First-principles data

monoclinic gallium oxide, Zr_{Ga} defect, octahedral Ga site, charge +1, no free-carrier scattering, 1e20 defects/cm³, axes b < c < a
functional: PBEsol (partly with r2SCAN force constants) + T-matrix and Boltzmann transport
remark: the same calculation in r2SCAN missed its lab check on dopants that give free carriers; the defect's scattering is probably a little low
lattice thermal conductivity at 300 K (along a): 11.1 W/(m K)
lattice thermal conductivity at 300 K (along b): 18.4 W/(m K)
lattice thermal conductivity at 300 K (perpendicular to a and b): 14.1 W/(m K)